Task: estimate the an independent-particle absorption spectrum (r2SCAN, shifted to HSE06's gap) result for rhombohedral EuSiF6 (space group No. 166) (gap: HSE06, wavelength: 589, thickness: 500).
Answer: Abbe coefficient 69.5

Q: What does an independent-particle absorption spectrum (r2SCAN, shifted to HSE06's gap) give for hexagonal LuGaO3 (space group No. 194) (gap: HSE06, wavelength: 589, thickness: 500)?
A: The Abbe coefficient is 44.2.

Q: What does an independent-particle absorption spectrum (r2SCAN, shifted to HSE06's gap) give for Tl2HgZnF6 (space group R-3) (gap: HSE06, wavelength: 589, thickness: 500)?
A: The Abbe coefficient is 30.0.

Q: What does an independent-particle absorption spectrum (r2SCAN+rVV10, shifted to G0W0's gap) give for orthorhombic Rb2O2 (space group No. 71) (gap: G0W0, wavelength: 589, thickness: 500)?
A: The Abbe coefficient is 50.3.

Q: What does an independent-particle absorption spectrum (r2SCAN, shifted to HSE06's gap) give for trigonal BeCO3 (space group No. 152) (gap: HSE06, wavelength: 589, thickness: 500)?
A: The Abbe coefficient is 75.7.

Task: estimate the an independent-particle absorption spectrum (r2SCAN+rVV10, shifted to HSE06's gap) result for HeAlF3 (space group Pm-3m) (gap: HSE06, wavelength: 157, thickness: 500).
Answer: Abbe coefficient 165.7

Task: estimate the an independent-particle absorption spectrum (r2SCAN+rVV10, shifted to HSE06's gap) result for SrCuSF (space group P4/nmm) (gap: HSE06, wavelength: 589, thickness: 500).
Answer: Abbe coefficient 15.4